According to r²SCAN+rVV10, KPb3(B3O6)(SO4)2 [P3, no. 143] has a ΔH_f of -1.9 eV atom⁻¹.
At the r²SCAN+rVV10 level, Li3Cr3V2S8 [P-3m1] shows a maximum local magnetic moment of 2.72 Bohr magnetons, a J_s of 0.43 T and a ferromagnetic stabilization energy relative to the lowest competing magnetic order of -107 meV per magnetic atom.
At the DFT (r2SCAN) level, ZrMnFePt5 [I4mm, no. 107] shows a maximum local magnetic moment of 3.94 Bohr magnetons, a J_s of 0.00 T, an unsigned degree of spin polarisation at E_F of 0.0 % and a ferromagnetic stabilization energy relative to the lowest competing magnetic order of -129 meV per magnetic atom.
At the hybrid DFT (HSE06) level, NaCu3S2 [C2/m, no. 12] shows a volume of 18 Å3/atom.
According to DFT (r2SCAN), LiCrVF6 [P-31c] has a calculated minimum vertical gap between the valence and conduction bands of 0.77 eV.
At the hybrid DFT (HSE06) level, CaF2 [P63/mmc, no. 194] shows a ΔH_f of -3.9 eV atom⁻¹. Measurements on CaF2 (Fm-3m) find a formation enthalpy of -4.215 eV/atom (298 K).
At the DFT (PBE) level, Si5B2Se [I-42m] shows a mass density of 3.03 g cm⁻³, an energy above the convex hull of competing phases of 136 meV/atom, an atomisation energy per atom of 4.70 eV atom⁻¹ and a D(E_F) of 0.11 per eV per atom.
At the r²SCAN+rVV10 level, TlTbS2 [R-3m, no. 166] shows a ΔH_f of -1.7 eV atom⁻¹.
At the DFT (r2SCAN) level, Ra2AcBiO6 [C2/m, no. 12] shows a Debye sound velocity of 2.25 km/s, a max. P-wave velocity V_P over all directions of 4.62 km/s, a minimum acoustic velocity v_min over all propagation directions of 1.32 km/s, an acoustic impedance Z (polycrystal) of 37.4 MRayl and a Cahill's glass limit of the phonon thermal conductivity at 300 K of 0.62 W m-1 K-1.
According to r²SCAN+D4, Hf5Nb3Te4 [P4mm, no. 99] has a net spin moment of 0.0 Bohr magnetons per atom.
At the DFT (r2SCAN) level, PNH2Br3 [P1, no. 1] shows a volume of 23 Å3/atom.
At the DFT (r2SCAN) level, NbRuP [Pnma] shows a net spin moment of 0.0 Bohr magnetons per atom.